CuCoLaSrGe$_2$N$_2$ (Pmm2); PBEsol; shear modulus 52 GPa; Young's modulus 137 GPa
MgF2 (Pnma); r2SCAN+rVV10; shear modulus 33 GPa; Young's modulus 79 GPa [expt.: MgF2 (P42/mnm): Young's modulus = 114 GPa (polycrystal); MgF2 (rutile, P42/mnm): shear modulus = 54.6 GPa (single crystal, 293 K, Hill average from single-crystal constants, ultrasonic pulse)]
ZnIrOsTa (P4$_2$/mmc); r2SCAN; shear modulus 121 GPa; Young's modulus 316 GPa
Ta4GeC3 (P63/mmc); PBEsol; shear modulus 142 GPa; Young's modulus 362 GPa
WMoPt4 (Pmmm); r2SCAN; shear modulus 148 GPa; Young's modulus 382 GPa
Ga$_2$Li$_3$C$_3$ (P$\bar{3}$m1); r2SCAN+rVV10; shear modulus 47 GPa; Young's modulus 116 GPa
SnCd$_2$GeN$_4$ (I$\bar{4}$2m); r2SCAN; shear modulus 59 GPa; Young's modulus 157 GPa
Ga$_{10}$Zn$_5$Ge$_5$As$_4$P$_{16}$ (I$\bar{4}$); r2SCAN; shear modulus 54 GPa; Young's modulus 134 GPa
PdCs$_2$Si$_5$Se$_4$S$_8$ (I4/mcm); r2SCAN; shear modulus 4 GPa; Young's modulus 11 GPa
kesterite SnCdAg$_2$S$_4$; r2SCAN+rVV10; shear modulus 12 GPa; Young's modulus 34 GPa
Ti$_6$Hf$_2$ScN$_{11}$ (C2/m); PBEsol; shear modulus 143 GPa; Young's modulus 355 GPa
Al2SbAs (P-4m2); r2SCAN+rVV10; shear modulus 38 GPa; Young's modulus 95 GPa
BiPbTe$_4$ (P$\bar{3}$m1); r2SCAN+rVV10; shear modulus 20 GPa; Young's modulus 50 GPa
Ba$_2$PI (R$\bar{3}$m); r2SCAN+rVV10; shear modulus 16 GPa; Young's modulus 42 GPa
Fe$_4$As$_5$Te$_3$ (P1); r2SCAN; shear modulus 97 GPa; Young's modulus 227 GPa
Pd4AgHg3 (Cmmm); r2SCAN; shear modulus 39 GPa; Young's modulus 107 GPa